DFT results

| compound | symmetry | case | functional | remark | semi-local DFT electron affinity (EA) [eV] | depth of the valence band maximum below the vacuum level in semilocal DFT [eV] |
|---|---|---|---|---|---|---|
| Al$_4$CdSb$_4$S(11-20) surface | R3m, rhombohedral | - | r2SCAN+rVV10 | - | 4.07 | 5.05 |
| SnSrS$_3$(001) surface | Pnma, orthorhombic | - | r2SCAN+rVV10 | - | 5.86 | 6.94 |
| In2S3 | R-3c | (0001) surface | r2SCAN+rVV10 | - | 5.92 | 7.00 |
| HgTeI(100) surface | C2/m, monoclinic | - | r2SCAN+rVV10 | - | 4.48 | 5.36 |
| defect chalcopyrite In$_2$HgSe$_4$(100) surface | - | - | r2SCAN+rVV10 | about 0.3 eV less on a face of like energy | 5.38 | 6.38 |
| ZnLi$_2$SiS$_4$(010) surface | Pc, monoclinic | - | r2SCAN+rVV10 | - | 2.63 | 6.57 |
| AlYN$_2$(110) surface | Pmc2$_1$, orthorhombic | - | r2SCAN | - | 1.24 | 3.25 |
| inverse spinel Fe$_2$NiO$_4$(110) surface | Imma, orthorhombic | - | r2SCAN+U+rVV10 | - | 4.05 | 5.74 |
| PdAsS(100) surface | Pbcn, orthorhombic | - | r2SCAN+rVV10 | - | 4.89 | 5.73 |
| Ca11(CN2)2N6 | P42/mnm | (001) surface | r2SCAN | about 0.7 eV more on a face of like energy; a learned potential puts a cut that couldn't be used 0.33 J/m² lower | 1.60 | 2.74 |
| Os$_2$Si$_3$(112) surface | P-4c2, tetragonal | - | r2SCAN+rVV10 | a learned potential puts a cut that couldn't be used 0.25 J/m² lower; the crystal distorts in a learned potential | 4.47 | 5.30 |
| GeSi7 | P-43m | (311) surface | r2SCAN+rVV10 | - | 4.39 | 4.95 |
| wurtzite-derived BeSiN$_2$(010) surface | - | - | r2SCAN+rVV10 | - | 1.35 | 7.07 |
| CdAg$_2$SiTe$_2$Se$_2$(100) surface | C2, monoclinic | - | r2SCAN+rVV10 | - | 4.16 | 4.97 |
| Er$_2$BaO$_4$(001) surface | Pnma, orthorhombic | - | r2SCAN | about 1.8 eV less on a face of like energy; 4f levels left out | 1.26 | 5.11 |
| LaSrH$_5$(110) surface | I4$_1$md, tetragonal | - | r2SCAN | a learned potential puts a cut that couldn't be used 0.13 J/m² lower | 2.49 | 4.12 |
| Zn3BeTe4 | P-43m | (110) surface | r2SCAN+rVV10 | - | 3.11 | 5.37 |
| Al$_2$GeSe(110) surface | I-42d, tetragonal | - | r2SCAN+rVV10 | - | 3.84 | 5.27 |
| chalcopyrite MgGeP$_2$(110) surface | - | - | r2SCAN | - | 3.79 | 5.52 |
| In$_4$Sb$_2$S$_9$(101) surface | P2$_1$/m, monoclinic | - | r2SCAN+rVV10 | - | 3.67 | 5.44 |
| Sn$_3$BiLiTe$_5$(11-20) surface | R3m, rhombohedral | - | r2SCAN+rVV10 | a learned potential puts a cut that couldn't be used 0.16 J/m² lower | 4.04 | 4.39 |
| NbO$_5$As(001) surface | P4/n, tetragonal | - | r2SCAN+rVV10 | - | 6.01 | 9.57 |
| breyite (CaSiO$_3$) | P-1, triclinic | (001) surface | r2SCAN+rVV10 | - | 1.04 | 6.57 |
| Pb4(CO3)Cl6·H2O | P21/m | (001) surface | r2SCAN+rVV10 | - | 3.21 | 7.14 |